Calculated properties

formula	symmetry	system	theory	calculated energy gap [eV]	experimental value
Sn2K2O3	#199	-	WC	1.02	-
GaInO3	R3c	-	HSE06@PBE	3.30	GaInO3 (β-Ga2O3 type, C2/m): band gap 3.3 eV (approximate)
TiSn2SSe5	P3m1	+3% uniaxial strain along [11-20], other dimensions held	HSE03	0.62	-
HgZnBiBr	P3m1	-	LAK	0.00	-